Simulation summary

## bare W(110), reaction Ta(NMe2)5 → C10H29N5Ta* + H* (by C-H scission; Ta(NMe2)5 = pentakis(dimethylamido)tantalum), 1.13 nm² cell
r²SCAN+rVV10 results
remark: not checked against measurements
reaction energy to the adsorbed products relative to the separated reactants (annealed surface): -3.62 eV

## Cu(111) with 1.1×10¹⁴ cm⁻² Br adsorbed on the terrace, etch step *CuBr + *Br → CuBr2(g) (the Cu is an adatom, and takes Br from the terrace), periodic surface cell, 0.88 nm² in area
r²SCAN+rVV10 results
remark: not checked against measurements
reaction energy with the adsorbed products as the final state: -0.04 eV

## *CHC → *C2 + *H on the Al/Rh-terminated RhAl(110) facet
r²SCAN+rVV10//rev-vdW-DF2 results
remark: not checked against measurements
Δ<sub>r</sub>E for separately adsorbed species: 0.06 eV

## fragmentation of surface-bound [Al(N(CH<sub>3</sub>)<sub>2</sub>)2(acac)] into Al(N(CH<sub>3</sub>)<sub>2</sub>)2 and acac adsorbates on the aluminum/scandium-terminated (111) facet of Al<sub>3</sub>Sc, acac: acetylacetonate
rev-vdW-DF2 results
remark: this method puts whole depositions too far uphill
Δ<sub>r</sub>E for separately adsorbed species: -0.01 eV

## otherwise clean Si0.5Ge0.5(001)-2×1, strained to the lattice of Si (−2.0%), reaction BCl2* → BCl* + Cl* (decomposition of an adsorbed fragment; the group's Cl moves to a surface Si atom that is two bonds from its site, and its B atom bonds to a surface Ge atom that is two bonds from its site) at the two atoms of one dimer (Si-BCl2 and Si-Cl), 2.36 nm² cell
HSE06-D3(BJ)//r²SCAN+rVV10 results
remark: not checked against measurements; one random arrangement of the alloy
reaction energy for forming the product at the most favourable site found: -0.17 eV

## the reaction BH3* + F* → BH2* + HF* on Mo(110) precovered with 7.1 F per nm², 1.12 nm² cell
rev-vdW-DF2 results
remark: not checked against measurements; the layer rearranges into a higher form than its reference, and a lower one may exist; an adsorbed state may be short-lived
Δ<sub>r</sub>E for separately adsorbed species: 1.02 eV

## reaction Co(iPr-amd)* → Co* + iPr-amd* on Co(0001), iPr-amd: N,N'-diisopropylacetamidinate
optB88-vdW//rev-vdW-DF2 results
remark: this method puts whole depositions too far uphill
Δ<sub>r</sub>E for separately adsorbed species: 0.12 eV

## methylated amorphous SiO2 (a model of SiOCH), with 2.8 Si-CH3 and 1.4 OH per nm², reaction O-H* + Ta(NMe2)5 → O-Ta(NMe2)4* + HNMe2 (Ta(NMe2)5 = pentakis(dimethylamido)tantalum) at a full inhibitor layer of bis(dimethylamino)dimethylsilane (bound by SiMe2(NMe2)2 + H* → SiC4H12N* + C2H7N; 0.7 per nm²), 1.45 nm² cell
r²SCAN+rVV10 results
remark: not checked against measurements; one patch of a glass that a learned potential made; the slab may have a lower form
reaction energy from the separated reactants to the adsorbed products: -1.04 eV
reaction energy between isolated reactants and isolated products: -0.59 eV

## *Ti(NH)Br<sub>2</sub> → *Ti(NH)Br + *Br on the N/Ti-terminated TiN(100) facet
optB88-vdW//rev-vdW-DF2 results
remark: this method puts whole depositions too far uphill
Δ<sub>r</sub>E for separately adsorbed species: 0.84 eV

## loss of one H atom from adsorbed SiH<sub>3</sub>F to the surface, forming SiH<sub>2</sub>F* and H*, on Si-terminated TiSi<sub>2</sub> (C54) (111)
rev-vdW-DF2 results
remark: not checked against measurements
Δ<sub>r</sub>E for separately adsorbed species: -0.25 eV

## Si<sub>30</sub>C<sub>10</sub>O<sub>55</sub>H<sub>30</sub> supercell representing OSG (SiCOH) with 1 terminal methyl per 3 Si, reaction Si-O + H2 → Si-H + H-O of one molecule with one Si-O bond, lowest identified by screening such bonds
r²SCAN on r²SCAN+rVV10 geometries results
remark: the same calculation in r2SCAN+rVV10 missed its lab check on reaction energies; the glass is a bond-switching model
reaction energy ΔE referenced to the isolated molecule and the bare glass, negative if favorable: 0.80 eV

## a-HfO<sub>2</sub> (6.7 OH/nm²), reaction O-H* + Hf(NMe2)4 → O-Hf(NMe2)3* + HNMe2 (Hf(NMe2)4 = tetrakis(dimethylamido)hafnium) at a full inhibitor layer of pyrrole (bound by pyrrole + OH* → C4H4N* + H2O; 3.3 per nm²), 1.19 nm² of surface per supercell
ωB97M-V//r²SCAN+rVV10 results
remark: not checked against measurements; one patch of a glass that a learned potential made
reaction energy from the separated reactants to the adsorbed products: -0.82 eV
reaction energy between isolated reactants and isolated products: -1.28 eV

## surface reaction CH<sub>2</sub>C(CH)CH<sub>2</sub>O(ads) + O(ads) → CH<sub>2</sub>C(C)CH<sub>2</sub>O(ads) + OH(ads) on Ru(10-15)
optB88-vdW//rev-vdW-DF2 results
remark: not checked against measurements
Δ<sub>r</sub>E for separately adsorbed species: -0.36 eV

## otherwise adsorbate-free Si<sub>0.25</sub>Ge<sub>0.75</sub>(001) 2×1 surface, epitaxially strained to Si (−3.0%), reaction H* + H* → H2(g) (recombinative desorption) at neighbouring atoms of two dimers in one row (Si-H and Si-H), slab model with a 2.36 nm² lateral cell
HSE06-D3(BJ)//r²SCAN+rVV10 results
remark: not checked against measurements; a state with two lone dangling bonds may have a lower, spin-polarized form; one random arrangement of the alloy
ΔE to the non-interacting products (reaction energy): 1.67 eV
ΔE(ads. products), pre-desorption reaction energy: 1.57 eV
energy needed to release the adsorbed product into the gas phase: 0.10 eV

## the reaction CoH(PF3)4* → Co(PF3)4* + H* on Si-terminated CoSi2(111)
RPBE//rev-vdW-DF2 results
remark: this method puts whole depositions too far uphill; the surface itself rearranges
Δ<sub>r</sub>E for separately adsorbed species: 0.64 eV

## dissociation step *CH<sub>2</sub>C → *CH<sub>2</sub> + *C on the Al-terminated (100) facet of RuAl
RPBE//rev-vdW-DF2 results
remark: not checked against measurements
Δ<sub>r</sub>E for separately adsorbed species: 0.34 eV